Relaxed structures from a DFT study of P on Si's site next to P on Si's site in Si3N4 (P63/m)

They can include metastable forms and reference structures, such as a clean host or a free molecule. Learned potentials proposed many of the starting structures, and made any amorphous part.

A periodic cell (N96P2Si70), relaxed in HSE06:
168
Lattice="0 -13.173 0 11.4082 -6.5865 0 -3.8027 6.5865 11.6245" pbc="T T T"
N 8.71 -15.458 0.726
Si 10.041 -14.336 0.727
P 6.582 -13.937 0.725
N 5.182 -12.94 0.723
N 1.354 -11.216 0.727
N 8.994 -11.179 0.726
Si -0.227 -10.505 0.728
Si 7.394 -10.501 0.723
N 0.008 -8.792 0.729
N 4.815 -8.761 0.728
N 7.598 -8.782 0.722
Si 1.591 -8.115 0.733
Si 9.192 -8.114 0.72
Si 6.218 -7.746 0.725
N 1.387 -6.394 0.73
N 9.006 -6.387 0.725
N 5.106 -4.617 0.726
P 3.589 -3.869 0.727
N 3.685 -2.335 0.728
N 0.951 -2.133 0.724
Si 2.448 -1.215 0.726
N 6.374 -14.995 2.123
N 2.83 -4.459 2.124
N 10.379 -17.592 2.188
Si 7.873 -15.884 2.193
N 2.404 -13.391 2.167
N 9.996 -13.385 2.18
Si 5.15 -11.975 2.18
Si 2.192 -11.675 2.174
Si 9.818 -11.654 2.178
N 3.772 -10.962 2.17
N 6.578 -10.984 2.18
Si 4.004 -9.251 2.181
N 10.015 -8.561 2.186
N 2.428 -8.543 2.188
N 6.179 -6.79 2.174
Si 1.376 -5.443 2.171
Si 8.978 -5.443 2.182
Si 5.99 -5.069 2.178
N 0.008 -4.391 2.183
N 7.583 -4.406 2.175
Si 0.198 -2.664 2.174
Si 5.418 -14.66 3.544
N 8.681 -15.399 3.647
Si 10.044 -14.333 3.638
N 5.194 -12.943 3.613
N 1.367 -11.215 3.631
N 8.98 -11.204 3.632
Si -0.214 -10.501 3.64
Si 7.394 -10.496 3.631
N 0.015 -8.785 3.639
N 4.814 -8.759 3.635
N 7.598 -8.779 3.635
Si 1.6 -8.104 3.647
Si 9.189 -8.107 3.637
Si 6.217 -7.74 3.633
N 1.418 -6.376 3.632
N 9.007 -6.381 3.64
N 5.182 -4.606 3.629
Si 3.606 -3.895 3.612
N 1.031 -2.184 3.626
N 3.829 -2.19 3.6
Si 2.437 -1.157 3.616
N 6.242 -1.951 5.032
Si 5.181 -12.014 5.077
Si 2.209 -11.658 5.082
N 3.799 -10.975 5.083
N 6.587 -10.996 5.083
Si 4.011 -9.26 5.091
N 2.429 -8.551 5.107
N -1.403 -6.794 5.088
N 6.191 -6.789 5.084
Si 1.384 -5.428 5.085
Si 8.987 -5.429 5.094
Si -1.59 -5.067 5.086
Si 6.017 -5.063 5.086
N 0.002 -4.39 5.087
N 2.787 -4.403 5.061
N 7.606 -4.389 5.089
Si 0.216 -2.673 5.081
Si 7.822 -2.671 5.082
N -1.372 -1.967 5.086
N 2.398 -0.21 5.078
N -1.015 2.173 5.1
N 8.626 -15.347 6.539
N 5.212 -12.967 6.525
N 1.375 -11.204 6.541
N 8.982 -11.206 6.54
Si 7.397 -10.5 6.536
N 4.821 -8.76 6.54
N 7.608 -8.781 6.538
Si 9.2 -8.104 6.541
Si -1.376 -7.742 6.545
Si 6.225 -7.741 6.538
N 1.416 -6.377 6.542
N 9.018 -6.377 6.548
N 5.177 -4.615 6.535
Si 3.592 -3.907 6.525
N 1.023 -2.177 6.537
N 3.809 -2.194 6.521
Si 5.403 -1.519 6.501
Si 2.426 -1.154 6.532
Si -0.208 -10.496 6.554
N 0.006 -8.782 6.557
Si 1.599 -8.104 6.574
Si 5.185 -12.019 7.981
N 3.804 -10.977 7.987
N 6.59 -11.003 7.986
Si 4.018 -9.26 7.997
N 2.438 -8.537 8.042
N -1.402 -6.797 8
N 6.199 -6.791 7.992
Si 1.38 -5.427 7.993
Si -1.592 -5.072 7.997
Si 6.014 -5.064 7.991
N -0.003 -4.389 7.993
N 2.784 -4.407 7.981
N 7.605 -4.388 7.993
Si 0.212 -2.674 7.989
Si 7.819 -2.671 7.992
N -1.37 -1.965 7.993
N 6.231 -1.967 7.97
N 2.389 -0.204 7.989
Si -2.421 1.161 8.001
Si 2.215 1.521 7.989
N -1.016 2.184 8.019
Si 7.392 -10.502 9.443
N 4.878 -8.813 9.431
N 7.62 -8.784 9.446
Si 6.241 -7.746 9.442
N -2.435 -4.629 9.448
N 5.176 -4.616 9.444
Si 3.59 -3.909 9.437
N 1.014 -2.174 9.446
N 3.795 -2.192 9.431
Si -2.203 -1.517 9.447
Si 5.387 -1.522 9.424
Si 2.416 -1.153 9.442
N 5.204 0.204 9.434
N 1.38 1.98 9.447
N -2.774 4.404 9.447
N 0.027 -8.777 9.479
Si 1.615 -8.073 9.531
Si -1.366 -7.744 9.461
N 1.394 -6.356 9.457
N -2.386 0.212 9.454
Si -0.196 2.691 9.467
Si 5.176 -12.031 10.892
N 3.78 -10.994 10.9
N 6.576 -11.006 10.893
Si 4.07 -9.298 10.884
N -1.398 -6.805 10.91
N 6.193 -6.798 10.899
Si 1.347 -5.389 10.891
Si -1.61 -5.089 10.905
Si 6.015 -5.067 10.899
N -0.03 -4.376 10.907
N 2.775 -4.397 10.89
N 7.613 -4.39 10.895
Si 0.202 -2.665 10.9
Si 7.802 -2.663 10.899
N -1.373 -1.956 10.903
N 6.211 -1.975 10.879
N 2.376 -0.204 10.901
Si -2.427 1.145 10.913
Si 2.188 1.517 10.897
N 2.571 -8.409 10.952
N -0.973 2.128 10.956
